Calculated properties

Q: What does r²SCAN give for Pb2ZrSnO6 (Pmm2, no. 25) (+0.75% strain applied along the [100] axis)?
A: The theoretical band gap is 3.22 eV.

Task: estimate the GGA-PBEsol result for MnAl2TiO6 (R3).
Answer: hole mass (harmonic mean over directions) 3.405 m_e and largest spin moment on one atom 4.334 μB

Task: estimate the LDA result for MoSn2Se6 (C2/m).
Answer: magnetic moment 0.00 μB per atom

Task: estimate the PBE0@PBE result for Pb4S2SeTe (Pm, no. 6) (+2.25% equibiaxial strain in (100)).
Answer: theoretical smallest direct gap 1.492 eV

Task: estimate the GGA-PBE result for La4TeS3O4 (Cm, no. 8) (-1% equibiaxial strain in (100)).
Answer: energy relative to the unstrained cell 1.751 meV/atom and mean in-plane stress, positive in tension -1.260 GPa

Q: What does GGA-PBEsol give for α-CsReO4 (I4_1/amd, no. 141)?
A: The static dielectric constant is 6.6.

Q: What does mBJ give for Ge3Si3N8 (P-6, no. 174) (remark: doubtful)?
A: The hole mass (harmonic mean over directions) is 4.553 m_e.

Task: estimate the GGA-PBEsol result for oP10-FeB4.
Answer: formation energy -0.21 eV per atom